* Ag$_{2}$GaTe$_{3}$ (Cc), (11$\bar{1}$) slab: r2SCAN+rVV10 surface energy 0.41 J/m2
* SrMnTeO$_{6}$ (P312), (2$\bar{1}$$\bar{1}$2) slab: r2SCAN surface energy 1.07 J/m2
* Zr$_{6}$CoGa$_{2}$ (P$\bar{6}$2m), (11$\bar{2}$0) slab: r2SCAN surface energy 1.68 J/m2
* BaZn (Pnma), (101) slab: r2SCAN surface energy 0.43 J/m2
* NaTlTe (P4/nmm), (102) slab: r2SCAN+rVV10 surface energy 0.34 J/m2
* TmRh6Si4(30-31) (P-6m2, No. 187): r2SCAN surface energy 2.15 J/m2
* Hg$_{2}$Nb$_{2}$O$_{7}$ (Fd$\bar{3}$m), (331) slab: r2SCAN (remark: perhaps lowered by a distortion) surface energy 1.05 J/m2
* Ba$_{3}$SeO$_{6}$ (R$\bar{3}$), (21$\bar{3}$1) slab: r2SCAN surface energy 0.72 J/m2
* Rh$_{3}$CuAl$_{2}$ (P$\bar{3}$m1), (0001) slab: r2SCAN surface energy 2.45 J/m2
* orthorhombic magnesium metasilicate perovskite, (140) slab: r2SCAN surface energy 1.16 J/m2
* Cu2MgSiSe2S2 (C2), (110) surface: r2SCAN surface energy 0.48 J/m2
* CaBeO2 (P3121), (11-22) surface: r2SCAN surface energy 1.46 J/m2
* Mg$_{2}$GaPN$_{4}$ (Pmn2$_{1}$), (230) slab: r2SCAN surface energy 1.58 J/m2
* TiGaAl2 (I4/mmm), (101) surface: r2SCAN surface energy 1.74 J/m2
* GdPd$_{2}$O$_{4}$ (I4$_{1}$/a), (101) slab: r2SCAN surface energy 1.50 J/m2
* A15 Mo$_{3}$Pt, (100) slab: r2SCAN surface energy 2.89 J/m2